[detailed balance with unit sticking on RPBE//rev-vdW-DF2] MoO2Cl adsorbed on Mo/Si-terminated tetragonal MoSi2(110) (remark: the same calculation in rev-vdW-DF2 missed its lab check on binding energies): log10 of the desorption rate constant in s⁻¹ (200 °C) = -12.5, log10 of the desorption rate constant in s⁻¹ (300 °C) = -7.1, log10 of the desorption rate constant in s⁻¹ (400 °C) = -3.3